DFT results

transition-state theory on ωB97M-V//r²SCAN+rVV10 predicts that MoO2Cl2 adsorbed on a full inhibitor layer of CF3C2H4SH (bound by CF3C2H4SH + OH* → C3H4SF3* + H2O; 2.7 per nm²) on amorphous Al2O3 with 7.2 OH per nm² (1.11 nm² cell, gas at 10 Pa) (remark: not checked against measurements; one patch of a glass that a learned potential made; the slab has a lower form; with estimated vibrations) has a log10 of the equilibrium fractional coverage by the intact molecule, ignoring reactions (400 °C) of -4.1.
transition-state theory on optB88-vdW//r²SCAN+rVV10 predicts that the reaction SiMe3(OMe) → SiMe3* + OMe* (SiMe3(OMe) = methoxytrimethylsilane) on clean TiN(100) (1.16 nm² cell, gas at 10 Pa) (remark: r2SCAN+rVV10 missed its lab check on sticking probabilities; a higher saddle may lie on the way; no saddle was found; the path is probably at a poor site) has a log10 of the forward rate per site in s⁻¹, ignoring the reverse reaction (250 °C) of 4.0.
r²SCAN+rVV10 gives NO/α-cristobalite SiO2(101), surface groups: 2.4 OSiMe3 nm⁻² + 2.4 OH nm⁻² (coverage 0.61 per nm², intact) (remark: not checked against measurements; one of several forms of this termination; at best metastable, as a reacted form is lower in r2SCAN+rVV10) an adsorption energy (negative if bound) of -0.26 eV.
r²SCAN-D4/SMD//B3LYP-D4 gives the aqueous cleavage of the Ga-N bond of Ga(OH)2(H2O)-NHGa(OH)2(H2O) (a cluster model of GaN) by HBr (3 further explicit waters, etchant at 1 mol/L, its parts already together, a path on which the metal first binds the new group) (remark: this method missed its lab check; the change with temperature is unreliable; the metal has fewer neighbors than in many solids, so may react far more easily than its film; the metal may hold too few waters; ωB97M-V's barriers on metals are below measured ones; forms with a further bridge, which can be much lower, were left out) a log10 of the Eyring rate per bond in s⁻¹ (80 °C, 1 mol/L of preassociated etchant) of 4.3.
r²SCAN+rVV10 predicts that atomic F adsorbed on fluorinated wurtzite ZnO(10-10), with 11.9 F per nm² (coverage 0.75 per nm²) (remark: the gap nearly closes, so it's sensitive to the cell and method; the surface is metastable, as it has a lower form; a bond of the surface opens) has a deformation energy of the surface of 1.55 eV, an interaction energy of the deformed adsorbate and surface of -4.05 eV, a nonlocal dispersion term of the adsorption energy of -0.16 eV, a zero-point energy change on adsorption of 0.05 eV and a highest harmonic wavenumber of the adsorbate of 354 cm-1.
r²SCAN-D4//ωB97X-D3(BJ) gives the gas-phase reaction e + CH2FCN → CH2FC⁺ + N + 2e with rearrangement of the fragment ion (parent molecule: fluoroacetonitrile) a thermochemical threshold energy at 0 K of 15.20 eV.
r2SCAN meta-GGA gives an O atom (bonded to 1 In and 2 Ga; 3.31 Å from the defect) at an O vacancy (charge +2; the missing O was bonded to 1 In and 2 Ga; nearest metals Ga at 1.7 Å, Ga at 1.8 Å, In at 2.1 Å, Ga at 3.0 Å and Ga at 3.2 Å) in amorphous indium-gallium oxide (1:1 In:Ga) (remark: such values missed their lab check; a learned potential made the glass) a quadrupole coupling C_Q of ¹⁷O of 5.58 MHz and a field-gradient asymmetry η of 0.44.
transition-state theory on rev-vdW-DF2//r²SCAN+rVV10 gives the reaction TiBr4 → TiBr3* + Br* on clean ruthenium (0001) surface (1.01 nm² cell, gas at 10 Pa) (remark: this method missed its lab check on sticking probabilities; a higher saddle may lie on the way; other bonds change too; the adsorbed molecule has a nearly broken bond; the product can fall back, so it assumes a further step that takes 1 s) a log10 of the net rate per site in s⁻¹, ignoring competing reactions (150 °C) of 2.5, a log10 of the net rate per site in s⁻¹, ignoring competing reactions (250 °C) of 2.0, a log10 of the net rate per site in s⁻¹, ignoring competing reactions (350 °C) of 1.6 and a log10 of the net rate per site in s⁻¹, ignoring competing reactions (450 °C) of 1.4.
r²SCAN+rVV10 gives polar orthorhombic (Pca21) HfO2 with Y on 6.25% of the cation sites and compensating vacancies on 1.56% of the O sites (stress-free, one quasi-random Hf30Y2O63 cell, uniform polarization reversal through the tetragonal structure) (remark: the tetragonal structure is distorted) a volume per cation site (at the transition state) of 33.51 Å³ and a computed band gap (at the transition state) of 4.38 eV.
HSE06 hybrid DFT predicts that Re on Ga's site in zinc-blende GaAs in F-43m (net spin 1 μB at charge +1 and 0 μB at charge 0) has a mass-weighted displacement ΔQ between the charge states (+1/0) of 1.04 amu^½ Å and a largest displacement of an atom between the charge states (+1/0) of 0.04 Å.
r2SCAN meta-GGA gives a freestanding NW (wire axis ∥ [110], D = 0.86 nm) of rhodium silicide in P213, No. 198 (30 atoms per repeat, as Rh15Si15, 300 K, current along the wire) (remark: not checked against measurements; magnetic here, unlike the bulk, perhaps spuriously; functionals differ widely on its moments; another spin state competes; the k-mesh may miscount a channel) a ballistic conductance of 1.37 G₀, a ballistic conductance per cross-sectional area of 0.182 ×10¹⁵ S/m², a ratio to the bulk's ballistic conductance per area of 1.86, a ratio to the bulk's conductivity (at the same constant relaxation time) of 1.06 and a share of the ballistic conductance in the majority spin channel of 38 %.
HSE06 on r²SCAN geometries gives an O atom (bonded to 2 In and 1 Ga; 2.90 Å from the defect) at interstitial H (charge -1; as H on metal; nearest metals In at 1.9 Å, Zn at 1.9 Å, Zn at 2.5 Å, In at 3.2 Å and In at 3.3 Å) in melt-quenched amorphous InGaZnO4 (quench rate 3 K/ps) (remark: such values missed their lab check; a learned potential made the glass; usually not the lowest form at this charge; includes a lasting rearrangement of the glass) a quadrupole coupling C_Q of ¹⁷O of 4.09 MHz.
ωB97M-V//ωB97X-D3(BJ) gives gaseous SnCl2Br2 (name: dibromodichlorotin) a Br 4p share of the orbital emptied by vertical ionization of 99 % and a root-mean-square radius of the orbital emptied by vertical ionization of 2.3 Å.
PBEsol + Boltzmann transport with a constant mean free path predicts that cubic Laves phase HfNi2 (r2SCAN structure) (remark: the same calculation in r2SCAN missed its lab check; the mean Hall coefficient's sign depends on the scattering that is assumed) has an ordinary weak-field Hall coefficient at 295 K (negative if electron-like) of 0.936 ×10⁻¹⁰ m³/C.
r²SCAN+rVV10 gives one W atom on free-standing monolayer 1H-WS2 with two neighbouring S vacancies in the upper face (where it lands from above) (remark: this method missed its lab check) a height above the sheet's mid-plane of 1.77 Å.
transition-state theory on HSE06-D3(BJ)//r²SCAN+rVV10 with a ωB97M-V cluster correction predicts that the etch step (*N)SiF3 + HF(g) + HF(g) → *NH + HF(g) + SiF4(g) (HF breaking the last Si-N back bond, with a second HF as the proton's relay; once the site has reacted with 2 HF) on (0001) surface of β-Si3N4 terminated by OH (6.0 nm⁻²) and NH (6.0 nm⁻²) (1.50 nm² cell) (remark: r2SCAN+rVV10 missed its lab check on barriers; the surface is metastable, as it has a lower form) has a log10 of the rate constant of crossing the barrier in s⁻¹ (from the adsorbed state, 25 °C) of -15.1, a log10 of the rate constant of crossing the barrier in s⁻¹ (from the adsorbed state, 250 °C) of -3.6 and a log10 of the rate constant of crossing the barrier in s⁻¹ (from the adsorbed state, 600 °C) of 2.5.
r²SCAN+rVV10 predicts that a (100) superlattice of rutile TiO2 and ZrO2 (1 and 1 cation planes in turn, stress-free, space group Cmc21) (remark: not checked against measurements) has a share of O in the valence band edge of 0.99, a share of Ti in the conduction band edge of 0.80, a share of Zr in the conduction band edge of 0.13 and a share of O in the conduction band edge of 0.07.
r²SCAN+rVV10 predicts that a free-standing (101) film of 8 cation layers cut from polar orthorhombic (Pca21) ZrO2 (polar axis c, with 2 × (OH⁻ added on the positive face and H⁺ added on the negative face) per 37 Å² cell) (remark: not checked against measurements; it may have no barrier to the lower form; sensitive to the arrangement of H; only metastable) has a vacuum level at the polarization's positive face minus that at its negative face of 0.24 eV and a change in ionisation energy from the bare film (from the bulk band edge, mean of both faces) of -1.23 eV.
ωB97M-V/C-PCM//B3LYP-D4 predicts that OH⁻-mediated Si–Ge bond scission in the SiGe model cluster SiHF2-GeH3 in water (3 further explicit waters, etchant at 1 mol/L, associative path) (remark: this method missed its lab check; the change with temperature is unreliable; rough, as its top isn't a saddle; ωB97M-V's barriers for Ge and SiGe are far above those from measured etch rates) has a log10 of the Eyring rate per bond in s⁻¹ (80 °C, 1 mol/L of etchant) of 5.7.
ωB97M-V//ωB97X-D3(BJ) gives the NbOBr2 + Br channel of gas-phase NbOBr3 dissociation (remark: not checked against measurements) a bond dissociation energy at 0 K of 3.62 eV.
r²SCAN on r²SCAN+rVV10 geometries gives Nb-doped 2H-WS2 (P63/mmc) with 3.12% of W sites substituted (5.7×10²⁰ cm⁻³) (bulk layered crystal, periodic array of neutral dopants, at the undoped r2SCAN+rVV10 lattice) (remark: not checked against measurements) a change from spin-orbit coupling in the Fermi level's depth in the band (undoped host with as many holes in rigid bands) of -0.001 eV.
transition-state theory on CCSD(T)//PBE0-D3(BJ) gives the gas-phase reaction Se(NiPr2)2 → SeH(NiPr2) + iPrN=CMe2 (remark: not checked against measurements) a log10 of the high-pressure rate constant in s⁻¹ (200 °C) of -4.0, a log10 of the high-pressure rate constant in s⁻¹ (300 °C) of -1.0 and a log10 of the high-pressure rate constant in s⁻¹ (400 °C) of 1.2.
HSE06 hybrid DFT predicts that interstitial H near the interface of amorphous Al2O3 on amorphous InGa3Zn2O8 (5.5 Å into the amorphous InGa3Zn2O8 from interface 2, bonded to 1 O at charge +1, bonded to 2 Ga at charge -1) (remark: one site in one model; this method missed its lab check) has an isotropic H-1 hyperfine coupling of the atom with the most spin (charge state 0) of 1312.6 MHz.
HSE06 on r²SCAN geometries predicts that a Zn atom (bonded to 5 O; to 6 O without the defect; 3.69 Å from the defect) at interstitial H (charge -1; as a hydroxyl; nearest metals In at 2.5 Å, In at 2.6 Å, In at 2.6 Å, In at 2.7 Å and Zn at 3.4 Å) in amorphous multicomponent oxide with In, Ga and Zn cations in a mole ratio of 5:1:3 (remark: such values missed their lab check; a learned potential made the glass; it may ionize in a larger cell; metals trap two of the electrons, and in HSE06 such forms are almost never as stable as charge +1; includes a lasting rearrangement of the glass) has a quadrupole coupling C_Q of ⁶⁷Zn of 24.0 MHz.
r²SCAN+rVV10 gives one CO2 molecule in bridged organosilica glass (SiCOH) with 25% CH2 and 75% O bridges (simulated as Si32C16O48H32) (at one cell's lowest site, centred 2.94 Å from the nearest atom of the undisturbed glass, closest contact O to H 2.75 Å, at rest) (remark: the glass is a bond-switching model) a harmonic wavenumber of the guest with the glass held still (7th highest mode) of 60 cm-1 and a harmonic wavenumber of the guest with the glass held still (8th highest mode) of 40 cm-1.
r2SCAN meta-GGA predicts that an O atom (bonded to 4 In; 2.70 Å from the defect) at interstitial H (charge -1; as H on metal; nearest metals In at 1.9 Å, In at 1.9 Å, Zn at 2.7 Å, In at 3.2 Å and In at 3.3 Å) in amorphous multicomponent oxide with In, Ga and Zn cations in a mole ratio of 3:2:1 (remark: not checked against measurements; a learned potential made the glass; usually not the lowest form at this charge; without the cell's charged background, about 0.2 eV higher per unit of positive charge; with the core hole its sign may differ) has an initial-state O 1s binding-energy shift (relative to its element's mean in the defect-free film) of -0.60 eV and an initial-state O 1s binding-energy shift (relative to the same atom without the defect) of -0.28 eV.
harmonic transition-state theory on rev-vdW-DF2 predicts that the reaction Hf(N(CH3)2)2(NH3)* → Hf(N(CH3)2)(NH3)* + N(CH3)2* on Hf/N-terminated HfN(100) (remark: this method missed its lab check on barriers; the program warned about an electronic state; a lower minimum than the products' lies just after the saddle) has a log10 of the backward rate constant in s⁻¹ (300 °C, per site at unit coverages) of 8.4.
HSE06 ΔSCF on r²SCAN+rVV10 geometries gives a surface Y atom (bonded to 6 O; 1.6 Å below the surface's top heavy atom; one of 13 alike) of bixbyite-phase Y2O3(111) after hydroxylation, with 3.1 OH/nm² in bridging positions (remark: its lab check passed, but had no case like this; its calibration, in a metal, may not carry over; less sure for a transition metal in a compound) a core-level Y 3d5/2 binding energy (from the vacuum level, calibrated to one measured line) of 160.44 eV.
r²SCAN-D4//ωB97X-D3(BJ) predicts that the gas-phase dissociative electron attachment e⁻ + GeMe2(tBu) → GeMe(tBu) + CH3⁻ (remark: not checked against measurements) has a thermochemical threshold energy at 0 K of 2.26 eV.
r²SCAN-D4//ωB97X-D3(BJ) predicts that the gas-phase dissociative ionization e⁻ + Mo(cod) → Mo + cod⁺ + 2 e⁻ (cod: 1,5-cyclooctadiene) (remark: not checked against measurements) has a thermochemical threshold energy at 0 K of 10.03 eV.
r2SCAN meta-GGA gives B on the Si site at the (111) twin boundary in MnP-type NiSi (most stable site, one solute atom per 1.14 nm²) a shortest B-Si distance from the solute of 2.04 Å, a shortest B-Ni distance from the solute of 2.07 Å, a Bader charge of the B solute of -0.61 e and a Voronoi volume of the B solute of 10.6 Å³.
optB88-vdW//r²SCAN+rVV10 gives bis(ethylcyclopentadienyl)ruthenium adsorbed on clean copper (111) surface (0.88 nm² cell) (remark: not checked against measurements) a molecular adsorption energy (negative if bound) of -1.16 eV.